First-principles data

InGaZnO4 (amorphous, quench rate = 3 K/ps), In atom (bonded to 6 O; 3.28 Å from the defect) at an O vacancy (charge 0; the missing O was bonded to 3 In and 1 Zn; nearest metals Zn at 1.7 Å, In at 1.8 Å, In at 2.6 Å, In at 3.1 Å and In at 3.3 Å) by r2SCAN (remark: such values missed their lab check, which had only other elements; a learned potential made the glass) => quadrupole coupling C_Q of ¹¹⁵In -190 MHz, field-gradient asymmetry η 0.30